Calculated properties

| Formula | System | Theory | Remark | Alloy formation energy referenced to the corresponding InS and GaS sheets [meV/atom] |
|---|---|---|---|---|
| InGaS2 | sheet | RPBE | doubtful: it includes the strain energy of another functional's geometry | 14.66 |
| In$_2$GaS$_3$ | atomically thin sheet | PET-MAD-S 1.6+D3(BJ) (machine-learned potential) | doubtful: the cell and its end members may not have kept one structure | 7.388 |
| InGa$_5$S$_6$ | atomically thin sheet | DFT (PBEsol) | doubtful: the cell and its end members may not have kept one structure | 9.110 |